First-principles data

Nowotny–Juza LiCdN
functional: PET-OMat-S (machine-learned potential)
longitudinal speed of sound in a polycrystal: 4.828 km/s
transverse speed of sound in a polycrystal: 1.856 km/s
elastic Debye temperature: 266.0 K

In₄SbP₃ (#215)
functional: PET-OMAD-S (machine-learned potential)
longitudinal speed of sound in a polycrystal: 4.288 km/s
transverse speed of sound in a polycrystal: 2.331 km/s
elastic Debye temperature: 256.5 K